At the hybrid DFT (HSE06) level, B on Be's site next to a vacancy of Be in wurtzite BeO (P63mc) (in its lowest form at each charge) (remark: not checked against measurements) shows a lowest principal value of the elastic dipole (positive if it expands the crystal) (charge 0) of -3.6 eV, a middle principal value of the elastic dipole (positive if it expands the crystal) (charge 0) of 1.4 eV and a highest principal value of the elastic dipole (positive if it expands the crystal) (charge 0) of 1.9 eV.

According to r²SCAN+rVV10, a shorted capacitor of polar (Pca21) Hf0.5Zr0.5O2 (001) between W(110) electrodes (8 cation planes thick, ordered alloy, bcc W strained to fit the film, single domain, polarization counted from cubic fluorite, with Sn in place of all the outermost cations at its top interface, polarized toward the top interface, at the interface that the polarization points toward) (remark: not checked against measurements; an interface reacted; the film reconstructed here) has an areal density of contacts from the film's O to the electrode's W of 21.5 per nm², a shortest length of contacts from the film's O to the electrode's W of 2.01 Å, a mean length of contacts from the film's O to the electrode's W of 2.10 Å, an areal density of contacts from the film's Sn to the electrode's W of 17.7 per nm², a shortest length of contacts from the film's Sn to the electrode's W of 2.81 Å and a mean length of contacts from the film's Sn to the electrode's W of 3.15 Å.